DFT results

orthorhombic ScCuHfSe4 (space group Imma, #74), Ag_Cu center, substitution level 1/4; DFT-PBEsol; substitution energy: 0.2 eV
alpha-Ta2C (space group P-3m1), La substituting for Ta, 1 in 18; DFT-r2SCAN; substitution energy: 4.7 eV